Simulation summary

Within DFT-LDA, substitutional gold on the nickel site (Au_Ni) in rhodium nickel phosphide RhNiP [No. 129] (1 out of 8) is found to have a density of states within about 0.4 eV of the Fermi level of 0.260 states/eV per atom. Within HSE06 hybrid DFT, substitutional titanium on the hafnium site (Ti_Hf) (site 3 of 3) in Hf-In compound Hf5In [No. 123] (1 out of 20) is found to have a density of states within about 0.4 eV of the Fermi level of 0.723 states/eV per atom. Substitutional lanthanum on the scandium site (La_Sc) in Sc-Ni-Zn compound ScNiZn4 [No. 51] (1 out of 4) was studied in GGA-PBEsol, where its density of states within about 0.4 eV of the Fermi level equals 0.515 states/eV per atom. Within r²SCAN+SOC, the barium gold germanide Ba3Au2Ge4 [No. 12] is found to have a density of states within about 0.4 eV of the Fermi level of 0.463 states/eV per atom. Within r²SCAN+SOC, the lanthanum iridium rhodium arsenide LaIrRhAs2 [No. 67] is found to have a density of states within about 0.4 eV of the Fermi level of 0.574 states/eV per atom. the copper aluminum phosphide Cu5AlP [No. 123] was studied in r²SCAN-L, where its density of states within about 0.4 eV of the Fermi level equals 0.306 states/eV per atom. RhPtSi [F-43m] was studied in HSE06 hybrid DFT, where its density of states within about 0.4 eV of the Fermi level equals 0.254 states/eV per atom. Within r²SCAN+D3(BJ), substitutional gallium on the niobium site (Ga_Nb) (next to 3 S and 3 Se) in ordered NbSnS3.5Se0.5 [No. 156] (1 out of 6) is found to have a density of states within about 0.4 eV of the Fermi level of 0.263 states/eV per atom. Within HLE17, the strontium tantalum oxide Sr2Ta5O9 [No. 123] is found to have a density of states within about 0.4 eV of the Fermi level of 0.191 states/eV per atom. A neutral vacant tungsten site (Va_W) (site 4 of 6) in ordered Hf0.5Ti0.5W7 [No. 65] (32 atoms/cell) was studied in r2SCAN meta-GGA, where its density of states within about 0.4 eV of the Fermi level equals 0.556 states/eV per atom. Within r2SCAN meta-GGA, a neutral vacant hafnium site (Va_Hf) in barium scandium hafnium oxide Ba3ScHf2O9 [No. 164] (30 atoms/cell) is found to have a density of states within about 0.4 eV of the Fermi level of 0.959 states/eV per atom. Within HISS, a neutral tin antisite on the germanium site (Sn_Ge) in ordered RuGe0.5Sn0.5 [No. 123] (32 atoms/cell) is found to have a density of states within about 0.4 eV of the Fermi level of 0.144 states/eV per atom. HfPtGe [P-62m] was studied in r²SCAN-L, where its density of states within about 0.4 eV of the Fermi level equals 0.384 states/eV per atom. Zr6C2N3O [No. 12] was studied in GGA-PBEsol, where its density of states within about 0.4 eV of the Fermi level equals 0.271 states/eV per atom, its shear modulus (Hill average) equals 156.9 GPa, its Young's modulus (Hill average) equals 387.6 GPa, its highest zone-centre vibration of the computed cell equals 615.7 cm⁻¹, its energy of mixing from Zr6C5O and Zr6N5O in the C2/m structure equals -32.21 meV/atom and its Poisson's ratio (Hill average) equals 0.236. A neutral vacant indium site (Va_In) (site 4 of 5) in ordered In2.5Al0.5NAs2 [No. 156] (36 atoms/cell) was studied in HSE06 hybrid DFT, where its density of states within about 0.4 eV of the Fermi level equals 0.157 states/eV per atom. Within GGA-PBEsol, a neutral Zr-on-In antisite in ZrTiPdIn [P4mm] (32-atom cell) is found to have a density of states within about 0.4 eV of the Fermi level of 1.050 states/eV per atom. Within DFT-LDA, substitutional lithium on the silicon site (Li_Si) in ruthenium silicide Ru2Si [No. 62] (1 out of 8) is found to have a density of states within about 0.4 eV of the Fermi level of 0.887 states/eV per atom. ordered Hf0.5Zr0.5Ta0.25Nb0.75Sn [No. 5] was studied in GGA-PBEsol, where its density of states within about 0.4 eV of the Fermi level equals 0.582 states/eV per atom and its highest zone-centre vibration of the computed cell equals 253.2 cm⁻¹. Within GGA-PBEsol, substitutional scandium on the zirconium site (Sc_Zr) in Zr-Rh-Ga compound ZrRhGa [No. 189] (11.1% Sc doping) (remark: doubtful: the cells may differ in a second way, such as a distortion that only some of them made, so their differences needn't come from the stated change) is found to have a density of states within about 0.4 eV of the Fermi level of 0.566 states/eV per atom. the yttrium palladium phosphide Y2Pd6P3 [No. 157] was studied in r²SCAN+D3(BJ)-ATM, where its density of states within about 0.4 eV of the Fermi level equals 0.408 states/eV per atom. Substitutional oxygen on the selenium site (O_Se) (site 4 of 5) in ordered PtS0.2SeTe0.8 [No. 156] (1 out of 15) was studied in r²SCAN+D3(BJ), where its density of states within about 0.4 eV of the Fermi level equals 0.290 states/eV per atom. A neutral Hf vacancy in VHfNbC3 [P3m1] (24-atom cell) was studied in r2SCAN meta-GGA, where its density of states within about 0.4 eV of the Fermi level equals 0.338 states/eV per atom. As substituting for Ge in Ba5Ge2Bi [Fmmm] (1 in 8) was studied in r²SCAN+SOC, where its density of states within about 0.4 eV of the Fermi level equals 0.393 states/eV per atom. Within HSE06 hybrid DFT, the Y-Pt-Au-In compound Y3PtAu2In3 [No. 157] is found to have a density of states within about 0.4 eV of the Fermi level of 0.415 states/eV per atom.